Simulation summary

* Sr3TiMoO7 (I4mm), +3% biaxial strain in the (100) plane: GGA-PBE lattice parameter c 21.39 Å, mass per unit volume 5.116 g/cm3, ⟨d_NN⟩ 2.159 Å, min. O–1NN distance 1.940 Å, distance from oxygen to the furthest atom in its first coordination sphere 2.131 Å, strain perpendicular to the (100) plane -1.488 %
* Sn2SiGe3 (Imm2), +1% biaxial strain in the (001) plane: rSCAN average DOS within approximately ±0.2 eV of the Fermi level 0.028 states/eV per atom
* ZrSe2 (Fm-3m): SevenNet-l3i5 (machine-learned potential) (remark: without LO-TO splitting) maximum zone-center phonon frequency (no LO-TO splitting) 155 cm⁻¹
* AuBe5-type LuCu5, -2% biaxial strain in the (001) plane: PET-OMAD-S (machine-learned potential) total energy per atom referenced to zero strain 6.413 meV atom⁻¹, average in-plane normal stress (+ tensile, − compressive) -3.935 GPa
* BeCd2ZnSe4 (Pm), +0.75% biaxial strain in the (100) plane: mBJ directionally averaged hole effective mass (harmonic mean) 0.529 m0
* MgNiCr4O8 (F-43m), +2.4% biaxial strain in the (111) plane: GGA-PBE largest atomic spin magnetic moment 2.795 Bohr magnetons
* GeO (Cmc21): DFT-LDA cell volume per atom 14 Å3/atom
* CsRbGe2Cl6 (Pm), +1.6% uniaxial strain along [100]: HSE calculated min. direct gap 4.698 eV